DFT results

r²SCAN predicts that MgIn2O4 [R3m] has an enthalpy of formation of -2.13 eV/atom.
AM05 predicts that ScCuRhSi2 [I-4m2] has an enthalpy of formation of -0.78 eV/atom.
rev-vdW-DF2 predicts that Cd1 Cu2 S1 Se1 Si1 Te2 [P1] (remark: doubtful: it includes the strain energy of another functional's geometry) has an enthalpy of formation of -0.27 eV/atom.
PET-OMat-S (machine-learned potential) predicts that Nb1 Si4 Ti1 [F222] has an enthalpy of formation of -0.55 eV/atom.
r²SCAN predicts that Ca1 Li4 P2 [R-3m] has an enthalpy of formation of -0.97 eV/atom.
r²SCAN predicts that MgTa2Se6 [Imm2] has an enthalpy of formation of -0.76 eV/atom.
r²SCAN predicts that Al3 Ca3 Pt1 Sn2 [P-62m] has an enthalpy of formation of -0.74 eV/atom.
r²SCAN predicts that ordered Ba$_{0.5}$Sr$_{0.5}$F$_{2}$ [P4/nmm] ((2+2) SL) has an enthalpy of formation of -4.22 eV/atom.
PET-MAD-S 1.6 (machine-learned potential) predicts that ordered InSb$_{0.75}$P$_{0.25}$ [Cm] has an enthalpy of formation of -0.22 eV/atom.
DFT-LDA gives Hf2VSi2Ge [Cmmm] (remark: doubtful: it includes the strain energy of another functional's geometry) an enthalpy of formation of -0.40 eV/atom.
PET-MAD-S 1.6 (machine-learned potential) predicts that Al5 C3 N1 [P6$_{3}$mc] has an enthalpy of formation of -0.50 eV/atom.
r²SCAN+SOC predicts that N1 Re3 [P-6m2] has an enthalpy of formation of -0.07 eV/atom.
HSE gives Cu2 Ga1 In1 S4 [I-4] (remark: doubtful: it includes the strain energy of another functional's geometry) an enthalpy of formation of -0.67 eV/atom.
GGA-PBEsol gives Ag1 Cd1 Na1 O4 Pb1 [I-4] an enthalpy of formation of -0.82 eV/atom.
r²SCAN+SOC gives Pd1 Sn2 Ti6 [P-62m] an enthalpy of formation of -0.35 eV/atom.
HSE gives cesium nitrite [Cm] an enthalpy of formation of -0.93 eV/atom. In the lab, CsNO2 (Pm-3m) shows a formation enthalpy of -369.45 kJ/mol (298.15 K).